cubic Ir7Sn intermetallic (Fm-3m, No. 225) / DFT (r2SCAN) / V/N 14.8 Å^3/atom
tetragonal PtRhNiAl3 intermetallic (P4mm, No. 99), -2.4% uniaxial deformation along [110] / v2-sregTM / density of states within about 0.2 eV of the Fermi energy 0.325 states/eV per atom
monoclinic strontium platinum antimonide (SrPt4Sb6) (C2/c, No. 15) / MACE-MPA-0 (machine-learned potential) / formation energy per atom -0.60 eV/atom
YSO (Cm), Cm order with 82% unlike pairs / hybrid DFT (HSE06) / computed energy gap 3.66 eV
monoclinic Cs4Pd2Te3Se (C2/m, No. 12), Cm-type order, 0% pairs of dissimilar atoms / optB88-vdW / directional harmonic mean hole mass ⟨1/m_h*⟩⁻¹ 1.776 m_e
TiS2 (C2/m) / rev-vdW-DF2 / formation energy per atom -1.47 eV/atom; vs experimental value: TiS2 (P-3m1): formation enthalpy = -407.1 kJ/mol (298 K)
tetragonal iron platinum boride (Fe2PtB2) (P4/mbm, No. 127) / PBEsol+SOC / density of states within about 0.2 eV of the Fermi energy 0.711 states/eV per atom / maximum atom-resolved spin moment 1.884 μ_B / largest magnitude of the atomic orbital moment μ_L 0.027 μ_B
rhombohedral caesium hexafluorobromate (R-3m, No. 166), +3% uniaxial deformation along [0001] / hybrid DFT (HSE06) / length of lattice vector a 5.812 angstrom / c-axis lattice parameter 16.53 angstrom / ρ 3.367 g/cm3 / mean nearest-neighbour distance 2.050 angstrom / smallest first-neighbour distance of cesium 3.355 angstrom / maximum distance from Cs to its first-shell neighbors 3.355 angstrom
monoclinic C2H6Hg (P2_1/c, No. 14), under +1.12% shear between [001] and [010] / r²SCAN+D3(BJ) / conduction-band effective mass 0.79 m_e
rhombohedral BFO, under +1.8% shear between [1-100] and [11-20] / DFT (r2SCAN) / computed direct band gap 1.943 eV
tetragonal BaLuTe2H (P4/mmm, No. 123) / DD-PBE0 / computed energy gap 1.51 eV
triclinic C7H7FN2S (P-1, No. 2), 2 GPa / r²SCAN+D3(BJ) / V/N 9.0 Å^3/atom